Simulation summary

| compound | case | functional | remark | number of gauche defects in the chains [per cell] | average number of bonds to the surface [per molecule] | mean O_ads–Hf_surf bond length [angstrom] |
|---|---|---|---|---|---|---|
| clean (-111) surface of monoclinic HfO$_{2}$ | ordered monolayer of the phosphonic acid C8H19O3P (R-PO(OH)2 → RPO3H* + H*, R = octyl, H* on a surface anion), 4.58 molecules per nm², 2 per cell | rev-vdW-DF2 | a proton has passed between the heads, so the equation gives their average form | 0 | 1.5 | 2.15 |